Computed values

substitutional Cl at the O site in amorphous InGaZnO4 quenched at 3 K/ps, O site, original bond lengths Ga–O 1.88 Å, Zn–O 2.02 and 2.10 Å, In–O 2.29 Å | HISS (remark: a learned potential made the glass; not checked against measurements; one site in one model; includes a lasting rearrangement of the glass) | ΔE_rxn of O vacancy filling (½Cl2 reference, charge 0 → +1, E_F = E_C, negative when favored) -2.23 eV | ΔE_rxn of O vacancy filling (½Cl2 reference, charge +2 → +1, E_F = E_C, negative when favored) -2.43 eV